Computed values

Crystal  Space group  Functional  Result
trigonal BaZr(PO4)2  No. 147  DFT (r2SCAN)  ⟨V_Bader⟩(Ba) 24.9 Å^3; ⟨V_Bader⟩(Zr) 10.0 Å^3; ⟨V_Bader⟩(P) 2.8 Å^3; ⟨V_Bader⟩(O) 16.7 Å^3
monoclinic Ru2Ir3  No. 15  DFT (r2SCAN)  ⟨V_Bader⟩(Ru) 12.7 Å^3; ⟨V_Bader⟩(Ir) 14.7 Å^3